Calculated properties

(001)-oriented rock-salt hafnium nitride surface, 4.5-Å-thick slab
functional: r2SCAN
surface formation energy: 1.7 J m⁻²

(010)-oriented Ta3CN2 surface in Amm2, 9.0-Å-thick slab
functional: PBEsol
surface formation energy: 3.8 J m⁻²

(100)-oriented NaLiGa2Te4 surface in I-4, 16.9-Å-thick slab
functional: PBEsol
surface formation energy: 0.3 J m⁻²

YAl2N3 in P21/m, (100) surface, 16.7 Å film
functional: PBEsol
surface formation energy: 3.1 J m⁻²

(001)-oriented MnP-type tungsten phosphide surface in Pnma, 6.3-Å-thick slab
functional: PBEsol
remark: doubtful: it includes the strain energy of another functional's geometry
surface formation energy: 2.6 J m⁻²

(001)-oriented rock-salt niobium carbide surface in Fm-3m, 13.5-Å-thick slab
functional: MACE-MPA-0 (machine-learned potential)
surface formation energy: 1.6 J m⁻²
experiment: NbC (Fm-3m): mean surface energy = 2.35 J/m²

hcp Ru in P63/mmc, (0001) surface, 8.5 Å film
functional: PBE
surface formation energy: 2.6 J m⁻²

(100)-oriented SrAuSi3 surface in I4mm, 4.4-Å-thick slab
functional: PBEsol
surface formation energy: 0.9 J m⁻²

(0001)-oriented Ru2Ir surface in P-3m1, 19.7-Å-thick slab
functional: PET-OMat-S (machine-learned potential)
surface formation energy: 2.7 J m⁻²

(110)-oriented zinc-blende scandium nitride surface in F-43m, 10.3-Å-thick slab
functional: PET-OMat-S (machine-learned potential)
surface formation energy: 1.5 J m⁻²

ScInN2 in P3m1, (11-20) surface, 7.1 Å film
functional: PET-MAD-S 1.6 (machine-learned potential)
surface formation energy: 1.6 J m⁻²

(10-10)-oriented wurtzite cadmium telluride surface, 8.1-Å-thick slab
functional: WC
remark: doubtful: it includes the strain energy of another functional's geometry
surface formation energy: 0.2 J m⁻²

(110)-oriented TiPtSi surface in F-43m, 8.3-Å-thick slab
functional: rev-vdW-DF2
remark: doubtful: it includes the strain energy of another functional's geometry
surface formation energy: 2.3 J m⁻²

K in Im-3m, (001) surface, 15.6 Å film
functional: LDA
remark: doubtful: it includes the strain energy of another functional's geometry
surface formation energy: 0.1 J m⁻²
experiment: K (bcc, Im-3m): mean surface energy = 0.149 J/m²

(11-20)-oriented PbSnSeTe surface in R3m, 4.4-Å-thick slab
functional: PET-OMat-S (machine-learned potential)
surface formation energy: 0.2 J m⁻²

(110)-oriented β-mercury sulfide surface, 4.2-Å-thick slab
functional: PBEsol
surface formation energy: 0.2 J m⁻²

MgBe2As2 in P-3m1, (11-20) surface, 7.5 Å film
functional: LDA
remark: doubtful: it includes the strain energy of another functional's geometry
surface formation energy: 0.9 J m⁻²

(100)-oriented ScVB2 surface in Pmn2_1, 7.6-Å-thick slab
functional: PET-OMAD-S (machine-learned potential)
surface formation energy: 2.7 J m⁻²

BeNi in Pm-3m, (110) surface, 9.1 Å film
functional: vdW-DF-cx
remark: doubtful: it includes the strain energy of another functional's geometry
surface formation energy: 3.0 J m⁻²

(11-20)-oriented PtCoO2 surface in R-3m, 8.4-Å-thick slab
functional: PBE
remark: doubtful: it includes the strain energy of another functional's geometry
surface formation energy: 1.6 J m⁻²

VMn in Pm-3m, (110) surface, 9.9 Å film
functional: LDA (VWN)
remark: doubtful: it includes the strain energy of another functional's geometry
surface formation energy: 3.6 J m⁻²

(001)-oriented Pd3Ni surface in C2/c, 8.8-Å-thick slab
functional: MACE-MPA-0 (machine-learned potential)
surface formation energy: 1.4 J m⁻²

(111)-oriented Mn3Ge surface in Pm-3m, 4.1-Å-thick slab
functional: PBE
remark: doubtful: it includes the strain energy of another functional's geometry
surface formation energy: 1.6 J m⁻²

(100)-oriented In3P2Sb surface in I-4m2, 8.6-Å-thick slab
functional: PBEsol
surface formation energy: 0.5 J m⁻²

(11-20)-oriented polar lithium osmate surface, 10.1-Å-thick slab
functional: PBE
remark: doubtful: it includes the strain energy of another functional's geometry
surface formation energy: 1.2 J m⁻²

(11-20)-oriented CdHgS2 surface in P3m1, 4.2-Å-thick slab
functional: PBE
surface formation energy: 0.2 J m⁻²

(11-20)-oriented RbPb2AsBr2 surface in P-6m2, 8.6-Å-thick slab
functional: r2SCAN
surface formation energy: 0.3 J m⁻²

(010)-oriented Zn5S2Se2Te surface in Imm2, 4.0-Å-thick slab
functional: PBEsol
surface formation energy: 0.3 J m⁻²

Ga2Al3AsSb4 in R3m, (11-20) surface, 6.4 Å film
functional: MACE-MPA-0 (machine-learned potential)
surface formation energy: 0.5 J m⁻²

ferruccite (sodium tetrafluoroborate) in Cmcm, (001) face, 6.9-Å-thick slab
functional: PBEsol
surface formation energy: 0.1 J m⁻²

CdZnSe2 in Pmc21, (010) surface, 7.2 Å film
functional: PBEsol
surface formation energy: 0.3 J m⁻²

(10-10)-oriented PtAu surface in R-3m, 4.1-Å-thick slab
functional: PBE
surface formation energy: 1.2 J m⁻²